DFT results

* amorphous Ga-Zn oxide (Ga:Zn = 1:2), Zn atom (bonded to 3 O; 3.89 Å from the defect) at interstitial H (charge +1; as a hydroxyl; nearest metals Zn at 2.3 Å, Zn at 2.4 Å, Ga at 2.6 Å, Zn at 2.7 Å and Zn at 3.1 Å): r2SCAN (remark: not checked against measurements; a learned potential made the glass; includes a lasting rearrangement of the glass; without the cell's charged background, about 0.2 eV higher per unit of positive charge; with the core hole its sign may differ) ΔE$_B$(Zn 1s, initial state) with respect to the pristine-film Zn average 0.51 eV, initial-state Zn 1s core-level binding energy shift relative to the same atom in the defect-free structure 0.00 eV
* ZrSSe (Se/Zr/S, bottom to top) atop monolayer ZrS$_2$, AbC AcB stacking, sites labeled bottom to top, uppercase for anions and lowercase for cations, strained to the same lattice parameter: optB86b-vdW (remark: not checked against measurements; sensitive to the choice of valence shells) spacing of the atomic planes bounding the van der Waals gap 3.040 Å
* a Si vacancy near the interface of SiO2 on Si0.5Ge0.5(001) strained to Si, 7.9 Å into the Si0.5Ge0.5 from interface 1, at a site bonded to 2 Ge + 2 Si: TASK (remark: one site in one model; the defect moves or rebonds away from this site; the same calculation in HSE06 missed its lab check) spacing of the (q/q−1) and (q+1/q) charge transition levels, U_eff = ε(q/q−1) − ε(q+1/q), at q = -2 0.60 eV
* Si$_2$Cl$_6$* → SiCl$_2$SiCl$_3$* + Cl* on Co/Si-terminated CoSi(100) with 2.6 preadsorbed CH$_2$CHCH$_2$ per nm², lateral cell area: 1.17 nm²: harmonic transition-state theory on RPBE//rev-vdW-DF2 (remark: may be too fast, as any rise to the separated fragments isn't counted) log10(s$_r$) at 300 °C, with s$_r$ the reactive sticking coefficient without blocking by the layer -14.6
* amorphous In-Ga-Zn-O (In:Ga:Zn = 5:1:6), O atom (bonded to 1 In and 3 Zn at 1.96 to 2.13 Å), undefected host, quenched structure no. 6: HSE06 on r2SCAN geometries (remark: such values missed their lab check; a learned potential made the glass) ¹⁷O C_Q 2.63 MHz
* Si(110) whose outermost Si atoms each hold one H, reaction Si-H* + SiH3(NiPr2) → Si-SiH3* + HNiPr2 (ligand exchange on a hydrogen-ended surface), lateral cell area of 1.25 nm²: ωB97M-V//r2SCAN+rVV10 (remark: not checked against measurements) reactant adsorption energy (negative if bound) -0.56 eV, reaction energy with both reactants and products at infinite separation 0.13 eV, reaction energy to the adsorbed product state, referenced to the separated reactants, before desorption -0.26 eV, desorption energy of the gas-phase product 0.39 eV
* bare Pd(111) slab, surface Pd atom (bonded to H and 9 Pd, and to As of the adsorbate; 0.1 Å above the adsorbate-free surface's top heavy atom) beside reacted AsH3 (split into As (on Pd) and 3 × H (on Pd)), adsorbate coverage of 0.95 per nm²: PBEsol ΔSCF on r2SCAN+rVV10 geometries (remark: its lab check passed, but had no case like this; other products may be lower) binding energy of the Pd 3d5/2 photoemission line (zero at the Fermi level, calibrated using one measured line) 335.81 eV, Pd 3d5/2 binding energy shift relative to the substrate peak 0.73 eV
* a-InGaZnO (In:Ga:Zn = 2:3:1) with one O atom replaced by N, oxygen site, original nearest neighbors: Ga 1.98 Å, In 2.14 Å, In 2.20 Å, In 2.28 Å: HSE06 (remark: a learned potential made the glass; not checked against measurements, and a related check on crystals missed; a single hole may be bound too weakly; one site in one model) E$_c$ − ε(+/0) -0.43 eV, ε(+/0) − E$_v$ 2.89 eV
* an adatom of Cr on free-standing monolayer 1T-PtSe2: r2SCAN+rVV10 (remark: the same atoms are lower as another defect; not checked against measurements) binding energy of the free neutral atom to the sheet (positive if bound) 1.96 eV
* bare Cu(111) slab, surface Cu atom (bonded to 9 Cu, and to Al of the adsorbate; level with the adsorbate-free surface's top heavy atom; one of 3 alike) beside the adsorbed product of the step AlMe2* → AlMe* + Me* (earlier: AlMe3 monomer dissociates at its bond to Me), adsorbate coverage of 1.14 per nm²: RPBE ΔSCF on r2SCAN+rVV10 geometries (remark: its lab check passed, but had no case like this; the product may have lower forms) binding energy of the Cu 2p3/2 photoemission line (zero at the Fermi level, calibrated using one measured line) 932.95 eV, Cu 2p3/2 binding energy shift relative to the substrate peak 0.14 eV
* bixbyite Y$_2$O$_3$, yttrium-site germanium paired with interstitial hydrogen, global-minimum configuration found for each charge state: DD-r2SCAN (remark: the pair may not be bound; not checked against measurements) relaxation volume (charge state -2, electron reservoir at the VBM) 10.7 Å^3, charge-state -2 relaxation volume, Fermi level pinned to the conduction band edge 1.3 Å^3, minimum dE_f/dε over defect orientations for biaxial tensile strain in the (001) plane, q = -2, E$_F$ at the VBM -129 meV/%, max. slope of formation energy vs. (001) biaxial tensile strain across orientational variants of the defect, q = -2, E$_F$ = VBM -82 meV/%, rate of change of the formation energy with uniaxial-stress tensile strain along [110], q = -2, Fermi energy at the valence band edge, lowest value over orientations -82 meV/%, formation energy change per unit tensile strain under [110] uniaxial stress, highest value over orientations, q = -2, E$_F$ at the valence band maximum 15 meV/%
* hydroxylated wurtzite ZnO(0001), with 5.6 bridging OH per nm², surface O atom (bonded to H and 2 Zn; accepting an H bond from O; 0.2 Å above the adsorbate-free surface's top heavy atom; one of 2 alike) beside reacted GaEt3 (split into C4H10Ga (on O) and C2H5 (on Zn)), coverage 0.92 per nm²: r2SCAN on r2SCAN+rVV10 geometries (remark: the slab has an unscreened polarization field; other products may be lower) Bader charge on O in the ground state -1.27 e, final-state Bader charge of O, including the core-hole charge -0.81 e